First-principles data

According to r2SCAN meta-GGA, Al8Sr3 (space group Immm) has a shear modulus G of 32 GPa and a Young's modulus (Y) of 78 GPa.
According to DD-r2SCANH, rutile (titanium(IV) oxide) has a lowest direct band-to-band transition energy minus band gap in DD-r2SCANH of 0.00 eV.
At the r2SCANh level, Al2Cu2TeSe3 (space group C2) shows a V/N of 23 Å3/atom.
At the Boltzmann equation in r2SCAN level, Cu3In2GaSe6 (space group C2) shows a max/min LTC anisotropy at 300 K (DFT-r2SCAN + BTE) of 1.07, a lowest principal lattice thermal conductivity at 300 K from the phonon Boltzmann equation with r2SCAN force constants of 5.46 W/m-K, a mean relative phonon linewidth at 300 K (BTE, r2SCAN) of 2.80 % and a directionally averaged lattice contribution to the thermal conductivity at 300 K (DFT, r2SCAN) of 5.68 W/m-K.
According to r2SCAN+rVV10, HoGaO3 (space group Pnma) has a shear modulus G of 99 GPa and a Young's modulus (Y) of 256 GPa.
According to perturbation theory (r2SCAN), InSc3S6 (space group C2/c) (temperature: 900, bands: hse06, carriers: holes, doping: 19) has an ε_∞ (AMSET input) of 7.0.
At the r2SCAN meta-GGA level, Y3Te3S (space group I4_132) shows a V/N of 30 Å3/atom.
According to r2SCAN+rVV10, KHgI3 (space group Pna21) has a formation energy from the elements of -0.9 eV per atom.
At the DFT (PBEsol) level, Al5Ti2Sc (space group I4/mmm) shows an ω_ln of 24.9 meV and a λ_ep⟨(ħω)²⟩ of 202 meV².
At the r2SCAN meta-GGA level, rock salt hafnium monoboride shows a crystal density of 11.18 g/cm³, an E_coh of 6.78 eV per atom and a density of states at the Fermi energy of 0.512 per eV per atom. Experimentally, it has a density of 12.8 g/cm³ (cubic B1, theoretical, from lattice).
According to HSEsol, SnHgRb2Te4 (space group I-42m) has a calculated E_g (direct) of 1.67 eV, a calculated energy gap including spin-orbit interaction of 1.01 eV, a crystal density of 5.85 g/cm³ and a formation energy with respect to competing phases of -16 meV per atom.
At the r2SCAN meta-GGA level, Ag5Mg2Li5 (space group C2/m) shows a bulk modulus K of 47 GPa.